Calculated properties

| Compound | Space group | System | Method | Remark | Surface energy [J m-2] |
|---|---|---|---|---|---|
| W2Mo | Fmmm | (001) surface, 20.0 Å film | EAM (force field) | - | 2.68 |
| purple plague (AuAl2) | Fm-3m | (111) surface, 10.4 Å film | LDA | - | 1.30 |
| CSi7(010) slab | No. 8 | 3.6 Å slab | r²SCAN | - | 1.04 |
| B2 CoFe(110) slab | No. 221 | 7.9 Å slab | LDA | doubtful: it includes the strain energy of another functional's geometry | 3.04 |